We ran scalar-relativistic r2SCAN on a pair of neutral Ca and Re atoms in vacuum (lowest-energy electronic solution found) and found that its energy of the next electron configuration found above the lowest (2.2 Å apart) is 0.58 eV and its energy of the next electron configuration found above the lowest (2.4 Å apart) is 0.41 eV.

We ran HISS on substitutional F at the O site in a-InGaZnO with In:Ga:Zn = 3:1:1 (averaged over sites, EF = CBM, ½F₂ and ½O₂ references) (remark: a learned potential made the glass; not checked against measurements; the sites that gave a value needn't be typical; some sites trap no further electrons; some of its traps are shallow in r2SCAN, and may ionise in a larger cell) and found that its formation energy (charge -1) is 0.51 eV.

We ran HSE06 + transition-state theory with r2SCAN prefactors on O-site vacancy in 1:2 In:Zn amorphous oxide (cation atomic ratio) (number of atoms: 156, sample index: 5) (remark: a learned potential made the glass; not checked against measurements; the highest saddle's energy is only estimated) and found that its log10 of the defect's diffusivity in cm²/s (at 100 °C, Fermi level at the conduction band minimum, with trapping at charge 0) is -15.6, its log10 of the defect's diffusivity in cm²/s (at 200 °C, Fermi level at the conduction band minimum, with trapping at charge 0) is -12.6, its log10 of the defect's diffusivity in cm²/s (at 300 °C, Fermi level at the conduction band minimum, with trapping at charge 0) is -10.7 and its log10 of the defect's diffusivity in cm²/s (at 400 °C, Fermi level at the conduction band minimum, with trapping at charge 0) is -9.3.

When gaseous CrO2Cl (name: chlorodioxochromium) is calculated with PBE0-D3(BJ)//ωB97X-D3(BJ) (remark: not checked against measurements; the double hybrid and the other functionals disagree), the vertical ionization energy is 11.08 eV, the adiabatic ionization energy is 10.71 eV, the vertical electron affinity is 3.10 eV and the adiabatic electron affinity is 3.52 eV.

When the reaction Al(CH3)2* + RhF6* → Al(CH3)2F* + RhF5* on Rh(111) is calculated with harmonic transition-state theory on RPBE//rev-vdW-DF2 (remark: the saddle is only one stage's, and another may be higher; DFT didn't follow the whole path), the log10 of the backward rate constant in s⁻¹ (300 °C, per site at unit coverages) is -7.8.

When the reaction APTES → C9H22NO3Si* + H* (by N-H scission, opening one of the surface's Si-O bonds; APTES = (3-aminopropyl)triethoxysilane) on a-SiO₂ (4.1 OH/nm²) (1.45 nm² supercell) is calculated with r2SCAN+rVV10 (remark: one patch of a glass that a learned potential made; the slab has a lower form), the H-O distance at the transition state (a bond that the reaction forms) is 1.32 Å, the N-Si distance at the transition state (a bond that the reaction forms) is 1.78 Å, the N-H distance at the transition state (a bond that the reaction breaks) is 1.22 Å, the O-Si distance at the transition state (a bond that the reaction breaks) is 2.53 Å and the lower bound on the transition state's imaginary frequency is 818 cm-1.

When the reaction Ru(CH3C(CH)CHC(CH2)CH3)(EtCp)* → Ru(EtCp)* + CH3C(CH)CHC(CH2)CH3* on Ru(0001) is calculated with rev-vdW-DF2 (remark: this method missed its lab check; the barrier may be far too high, as the path may not begin at the reactant's lowest pose), the activation barrier from the adsorbed reactant is 0.37 eV.

We ran r2SCAN meta-GGA on an O atom (bonded to 3 In and 1 Zn; 3.32 Å from the defect) at interstitial H (charge -1; as a hydroxyl; nearest metals In at 2.7 Å, In at 2.8 Å, In at 2.8 Å, Ga at 2.9 Å and Zn at 3.3 Å) in In-Ga-Zn oxide (amorphous, 3:1:2 metal atomic ratio) (remark: such values missed their lab check; a learned potential made the glass; it may ionize in a larger cell; metals trap two of the electrons, and in HSE06 such forms are almost never as stable as charge +1) and found that its quadrupole coupling C_Q of ¹⁷O is 1.93 MHz and its field-gradient asymmetry η is 0.77.